Simulation summary

At the DFT (r2SCAN) level, an interstitial fluorine atom (F_i) in cubic diamond (C) (uncharged, spin magnetic moment 1 μB) (remark: rough, as an atom is too loosely held to be harmonic) shows an on-site force constant of F along the softest direction of 5.1 eV/Å², a middle eigenvalue of the on-site force-constant matrix of F of 10.2 eV/Å² and an on-site spring constant k_max of fluorine in the direction of greatest stiffness of 86.5 eV/Å².
According to hybrid DFT (HSE06), fluorine replacing oxygen (F_O) in wurtzite BeO (defect charge of +1) has an on-site force constant of F along the softest direction of 8.2 eV/Å², a middle eigenvalue of the on-site force-constant matrix of F of 8.6 eV/Å² and an on-site spring constant k_max of fluorine in the direction of greatest stiffness of 8.6 eV/Å².
According to hybrid DFT (HSE06), fluorine replacing oxygen (F_O) in α-Al2O3 in R-3c, No. 167 (defect charge of +1) has an on-site force constant of F along the softest direction of 6.8 eV/Å², a middle eigenvalue of the on-site force-constant matrix of F of 9.3 eV/Å² and an on-site spring constant k_max of fluorine in the direction of greatest stiffness of 12.0 eV/Å².
At the DFT (PBEsol) level, an interstitial fluorine atom (F_i) in BN in F-43m, No. 216 (defect charge of +1) (remark: from a small supercell, whose images affect the defect strongly) shows an on-site force constant of F along the softest direction of 5.1 eV/Å², a middle eigenvalue of the on-site force-constant matrix of F of 20.7 eV/Å² and an on-site spring constant k_max of fluorine in the direction of greatest stiffness of 71.3 eV/Å².
According to hybrid DFT (HSE06), an interstitial fluorine atom (F_i) in bixbyite In2O3 in Ia-3, No. 206 (defect charge of -1) has an on-site force constant of F along the softest direction of 5.0 eV/Å², a middle eigenvalue of the on-site force-constant matrix of F of 11.3 eV/Å² and an on-site spring constant k_max of fluorine in the direction of greatest stiffness of 11.3 eV/Å².
According to hybrid DFT (HSE06), an interstitial fluorine atom (F_i) in 4H-SiC in P63mc, No. 186 (4H phase, in the -1 charge state) (remark: from a small supercell, whose images affect the defect strongly) has an on-site force constant of F along the softest direction of 14.9 eV/Å², a middle eigenvalue of the on-site force-constant matrix of F of 16.9 eV/Å² and an on-site spring constant k_max of fluorine in the direction of greatest stiffness of 16.9 eV/Å².
According to DFT (PBEsol), fluorine replacing arsenic (F_As) in GaAs (uncharged defect, fluorine relaxed away from the ideal site, effectively an interstitial with an adjacent vacancy) has an on-site force constant of F along the softest direction of 1.2 eV/Å², a middle eigenvalue of the on-site force-constant matrix of F of 2.3 eV/Å² and an on-site spring constant k_max of fluorine in the direction of greatest stiffness of 6.3 eV/Å².